Computed values

AuCrTe2 (R-3m, no. 166) by r2SCAN -> net magnetization 0.75 μ_B/atom
(010)-oriented Mg2Cu surface (Fddd, no. 70), t_film = 8.9 Å by PET-OMat-S (machine-learned potential) -> surface energy 0.96 J/m2
Fe3Sn (Fm-3m, no. 225), Zn on the Fe site (next to 4 Fe and 4 Sn), Zn doping level: 8.33% by MS-PBEl -> density of electronic states g(E) within roughly 0.4 eV on either side of the Fermi level 0.620 states/eV per atom, spin polarization around the Fermi energy -35.85 %, net spin magnetization integrated over the cell 25.09 Bohr magnetons, maximum local spin moment 2.622 Bohr magnetons
Nb2NiSi2 (Immm, no. 71), vanadium on the Nb site, V doping level: 25% by LDA -> density of electronic states g(E) within roughly 0.4 eV on either side of the Fermi level 0.409 states/eV per atom
(100)-oriented AgBiSF2 surface (Cmcm, no. 63), t_film = 3.8 Å by PBEsol -> ionization potential (IP) 6.33 eV
NbW2Mo, slab model of the (010) surface, ~9 Å thick, indexed on the ordered crystal's axes, outermost Mo replaced by Co by r2SCAN (remark: doubtful) -> density of electronic states g(E) within roughly 0.2 eV on either side of the Fermi level 0.970 states/eV per atom
AgAu5Zn3Ga6 (P-62m, no. 189), closely spaced dopants by GAM (remark: doubtful: it includes the strain energy of another functional's geometry) -> binding energy Eb of the defect pair (negative for attraction) 0.019 eV
Sc2MgS4 (Fd-3m, no. 227) by LDA -> heat of formation -1.93 eV per atom
Sr3CoC3P2N (Pm, no. 6) by SevenNet-l3i5 (machine-learned potential) -> heat of formation -0.40 eV per atom
WMoSSe3, Nb on the W site in a sheet, 1 out of 6 by HSE06 -> substitution energy E_sub -0.77 eV
Nb5W2 (I4/mmm), (100) surface, 4.8 Å film by r2SCAN -> mean NN distance 2.644 Å, slab thickness d between the centres of the outermost atoms 2.950 Å, shortest interatomic distance d_min 2.408 Å
HgSe (Pnma), neutral Hg interstitial, 32-atom cell, Hg-rich by rVV10 -> defect formation enthalpy ΔHf 1.14 eV
TiFeSi (Pnma, no. 62) by r2SCAN+rVV10 -> density of electronic states g(E) within roughly 0.4 eV on either side of the Fermi level 0.399 states/eV per atom
CdMg2ZnS4 (C2, no. 5) by PET-OMAD-S (machine-learned potential) -> atomic volume 22.2 Å^3/atom
Ti3Mo2Ni (P4/mmm, no. 123), Ta on the Mo site, 1 out of 8 by r2SCAN -> substitution energy E_sub 0.39 eV
FeNb2Te3S3 (Cm) by HSE06 -> net magnetization 0.31 μ_B/atom
ScRhNiZn (F-43m, no. 216), Fe on the Ni site, 1 out of 8 by r2SCAN -> substitution energy E_sub 1.40 eV
Ag9Ge2O8I (C2/m) by LDA -> density of electronic states g(E) within roughly 0.4 eV on either side of the Fermi level 0.310 states/eV per atom
TiNb2Mo3 (Cmm2, no. 35) by PBEsol -> calculated energy band gap 0.00 eV
half-Heusler YbPdBi, neutral native Yb interstitial, 24 atoms per supercell by MS-PBEl (remark: doubtful) -> density of electronic states g(E) within roughly 0.4 eV on either side of the Fermi level 0.548 states/eV per atom
(100)-oriented Ca2MoO5 surface (C2, no. 5), t_film = 4.3 Å by LAK (remark: doubtful: it includes the strain energy of another functional's geometry) -> surface energy 1.50 J/m2
(110)-oriented Zr3FeCu surface (C2/m, no. 12), t_film = 9.1 Å by HSE06 -> density of electronic states g(E) within roughly 0.2 eV on either side of the Fermi level 0.637 states/eV per atom
ordered Mg0.5Cd0.5Se (Cm, no. 8) by HSE06 -> calculated minimum vertical band gap 2.420 eV
BaNi2Cu3 (Cmcm, no. 63), neutral Ba vacancy, 24 atoms per supercell by r2SCAN -> average outward breathing displacement of the defect's nearest neighbours -0.048 Å, greatest distance moved by any host atom 0.309 Å